DFT results

formula, space group, functional, density [g/cc], signed distance to the hull of all other phases (positive above) [meV per atom]
TlIF, C2/m, rev-vdW-DF2, 6.42, 32